Within GGA-PBEsol, In3GaO6 (R3) (+2% biaxial strain in the (0001) plane) is found to have a strain perpendicular to the (0001) plane of -1.916 %.
Within GGA-PBEsol, Cd2OS (P3m1) (+3.6% biaxial strain in the (0001) plane) is found to have a strain perpendicular to the (0001) plane of -3.832 %.
Within GGA-PBE, Mo₅W₂N₇ (P6̄m2, #187) (-1.5% (0001) biaxial strain) is found to have a strain perpendicular to the (0001) plane of 1.021 %.
Co₈Nb₃Ta (R3m, #160) (-1% (0001) biaxial strain) was studied in GGA-PBE, where its strain perpendicular to the (0001) plane equals 0.707 %.
CrNb₂Hf₂N₅ (R3m, #160) (-4.5% (0001) biaxial strain) was studied in GGA-PBEsol, where its strain perpendicular to the (0001) plane equals 4.553 %.
GeSc₂TiO₆ (R3, #146) (+1% (0001) biaxial strain) was studied in LDA, where its strain perpendicular to the (0001) plane equals -1.309 %.
GePbCSn (P3m1, #156) (+1.5% (0001) biaxial strain) was studied in GGA-PBEsol, where its strain perpendicular to the (0001) plane equals -0.735 %.
W₄SSe₇ (P3m1, #156) (+1.2% (0001) biaxial strain) was studied in PBE+D3(BJ), where its strain perpendicular to the (0001) plane equals -0.448 %.
Within r²SCAN, ZnS (P3m1) (-1.2% biaxial strain in the (0001) plane) is found to have a strain perpendicular to the (0001) plane of 0.734 %.
Within GGA-PBEsol, ZnMgO₂ (R3m, #160) (+0.8% (0001) biaxial strain) is found to have a strain perpendicular to the (0001) plane of -0.602 %.
Co3PtGeSi3 (R3) (+2.4% biaxial strain in the (0001) plane) was studied in GGA-PBE, where its strain perpendicular to the (0001) plane equals -1.867 %.
Ba₃BPO₃ (P6₃/mmc, #194) (-1% (0001) biaxial strain) was studied in GGA-PBEsol, where its strain perpendicular to the (0001) plane equals 0.902 %.
Within r²SCAN, HgCsAs₃O₆ (R3, #146) (-1% (0001) biaxial strain) is found to have a strain perpendicular to the (0001) plane of 0.362 %.
Ni₃Ru₂Ta₂Si₈ (R3m, #160) (+0.5% (0001) biaxial strain) was studied in GGA-PBEsol, where its strain perpendicular to the (0001) plane equals -0.532 %.
Within PBE+D3(BJ), TaWMo2Se8 (P3m1) (+1% biaxial strain in the (0001) plane) is found to have a strain perpendicular to the (0001) plane of -0.350 %.
InGaAl2O6 (R3) (+0.8% biaxial strain in the (0001) plane) was studied in GGA-PBE, where its strain perpendicular to the (0001) plane equals -0.516 %.